Computed values

Within r2SCAN ΔSCF on r2SCAN+rVV10 geometries, a Sn atom (bonded to 2 Cl, and to Si of the surface) of intact adsorbed SnCl4 on bare CoSi2(111), ending in a Si-Co-Si trilayer (coverage 0.91 per nm²) (remark: not checked against measurements; partly dissociated, with a bond stretched by over 18%; at best metastable, as a reacted form is lower) is found to have a shift in Sn 3d5/2 core ionisation energy (binding energy plus adsorbate-free surface work function) relative to tin attached to 4 Cl in SnCl4 gas of -3.43 eV, a Sn 3d5/2 binding-energy shift excluding final-state relaxation, with the pre-adsorption surface work function added (reference: Sn bonded to 4 Cl in gas-phase SnCl4) of -0.61 eV and a final-state (FS) term of the Sn 3d5/2 CLS (ref. Sn bound to 4 Cl in SnCl4 gas, adsorbate-free surface WF added) of -2.82 eV.